Calculated properties

Within r2SCAN shifted to the HSE06 gap, Li2PuMo2O10 [P-1] is found to have a real part of the refractive index at 589 nm with the electric field 24° off the a axis of 1.91, a refractive index at 589 nm for light polarized at 37° to b of 1.94 and a refractive index (589 nm, 27° from c) of 2.00.

Within r2SCAN+rVV10, InAsSe3S [P1] is found to have an electron DOS effective mass of 0.71 m_0, a N_c at room temperature of 1.5e+19 cm⁻³, an energy separation between the two lowest conduction bands of 1.40 eV, an effective hole mass of 0.84 m_0, a hole DOS effective mass of 1.4 m_0 and a valence band effective density of states N_v at room temperature of 4.1e+19 cm⁻³.

MnNpO6H2 [P-1] was studied in r2SCAN, where its computed energy gap equals 0.21 eV.

lutetium chloride [C2/m] was studied in r2SCAN+rVV10, where its mean Bader atomic volume of lutetium equals 13.2 Å^3 and its mean Bader atomic volume of chlorine equals 32.7 Å^3.

(NH4)2MnCl4·2H2O [I-42m] was studied in HSE06, where its computed minimum direct band gap equals 5.21 eV.

Sn2Ag15Ba2 [R-3m] was studied in r2SCAN, where its spectral extent of optical hyperbolicity equals 0.00 eV and its average imaginary part of the interband relative permittivity (800–2500 nm) equals 54.

OsTl4O5 [I4] was studied in r2SCAN+rVV10, where its electron DOS effective mass equals 5.3 m_0, its N_c at room temperature equals 3e+20 cm⁻³, its energy separation between the two lowest conduction bands equals 0.18 eV, its effective hole mass equals 2.2 m_0, its hole DOS effective mass equals 7.1 m_0 and its valence band effective density of states N_v at room temperature equals 4.7e+20 cm⁻³.

Within r2SCAN, RbK2GdV2O8 [P-3m1] is found to have a 11 component of the elastic stiffness tensor in Voigt notation of 109 GPa, a 12 component of the elastic stiffness tensor in Voigt notation of 32.4 GPa, a 13 component of the elastic stiffness tensor in Voigt notation of 23.9 GPa, a 33 component of the elastic stiffness tensor in Voigt notation of 73.0 GPa, a 44 component of the elastic stiffness tensor in Voigt notation of 20.6 GPa and a 14 component of the elastic stiffness tensor in Voigt notation of -7.5 GPa.